DFT results

Task: estimate the r2SCAN result for a Ga atom (with a share of the trapped electrons; neighbours O at 1.86, 1.88 and 1.88 Å; nearest metal In at 2.70 Å; 3.15 Å from the defect) at interstitial H (charge -1; as a hydroxyl; nearest metals In at 2.4 Å, In at 2.5 Å, Zn at 2.6 Å, Zn at 2.8 Å and Ga at 3.1 Å) in low-density amorphous InGaZnO₄ (5.24 g/cm³) (remark: not checked against measurements; a learned potential made the glass; metals trap two of the electrons, and in HSE06 such forms are almost never as stable as charge +1; includes a lasting rearrangement of the glass; without the cell's charged background, about 0.2 eV higher per unit of positive charge; with the core hole its sign may differ).
Answer: initial-state chemical shift of the Ga 1s binding energy from its mean in the defect-free film -0.19 eV and initial-state Ga 1s core-level shift (CLS) from the same atom's binding energy in the pristine structure 0.02 eV